Calculated properties

Calculations on O_C substitutional defect at a 30° Shockley partial with C core in silicon carbide (SiC) (F-43m, cubic) (Burgers vector 1/6⟨112⟩, line along ⟨110⟩, glide plane (111), core structure: glide set, with its core atoms paired along the line, one defect per 12.3 Å of line) with r2SCAN meta-GGA yield a distance from O to its nearest atom (at the core, charge +1) of 1.81 Å, a Löwdin charge of O (at the core, charge +1) of -0.72 e, a Hirshfeld moment of O (at the core, charge +1) of 0.01 μB, a distance of its best site from the core's centre (charge +1) of 0.6 Å and an excess Voronoi volume of its best site in the clean core (charge +1) of -4.2 %.

With r2SCAN meta-GGA, we obtain for O on As's site at the Al core of the 90° Shockley partial in AlAs (F-43m) (Burgers vector 1/6⟨112⟩, line along ⟨110⟩, glide plane (111), core structure: glide set, with the double-period reconstruction, one defect per 16.1 Å of line) a distance from O to its nearest atom (in the bulk, charge +1) of 1.93 Å and a Löwdin charge of O (in the bulk, charge +1) of -0.80 e.

Calculations on O substituting for As at the Ga-core vacancy-type Frank partial dislocation in gallium(III) arsenide (GaAs) (F-43m, cubic) ((111) stacking fault bounded by a 1/3⟨111⟩ partial running along ⟨110⟩, minimum-energy core found, linear defect density 1 per 16.0 Å) with r2SCAN meta-GGA yield a distance from O to its nearest atom (in the bulk, charge +1) of 2.01 Å and a Löwdin charge of O (in the bulk, charge +1) of -0.67 e.